Computed values

Within PBEsol ΔSCF on r2SCAN+rVV10 geometries, a surface W atom (bonded to 10 W, and to Cl of the adsorbate; level with the adsorbate-free surface's top heavy atom; one of 7 alike) beside the adsorbed product of the step MoOCl4 → MoOCl3* + Cl* on uncovered (110) face of tungsten (adsorbate coverage of 0.88 per nm²) (remark: its lab check passed, but had no case like this; not fully relaxed in its magnetic state; the product may have lower forms) is found to have a core-level W 4f7/2 binding energy (from the Fermi level, calibrated to one measured line) of 31.24 eV and a core-level W 4f7/2 binding-energy shift (relative to the substrate's own line) of -0.15 eV.